DFT results

MS1 gives IO6PbSc (P312, trigonal) a heat of formation of -1.6 eV atom⁻¹.

r²SCAN predicts that LiPbBi (P4/nmm) has a heat of formation of -0.3 eV atom⁻¹.

AM05 predicts that AlNiRh2 (P4/mmm, tetragonal) (remark: doubtful: it includes the strain energy of another functional's geometry) has a heat of formation of -0.5 eV atom⁻¹.

r²SCAN predicts that Li2InAlS2Se2 (C2) has a heat of formation of -1.2 eV atom⁻¹.

PET-MAD-S 1.6 (machine-learned potential) predicts that FHgK (P4/nmm, tetragonal) has a heat of formation of -1.9 eV atom⁻¹.

PET-OMat-S (machine-learned potential) predicts that BaBiSe3 (C2/m, monoclinic) has a heat of formation of -1.0 eV atom⁻¹.

HSE gives Ag4FH3 (I4/mmm, tetragonal) a heat of formation of 0.0 eV atom⁻¹.

r²SCAN predicts that half-Heusler GaPtTa has a heat of formation of -0.7 eV atom⁻¹.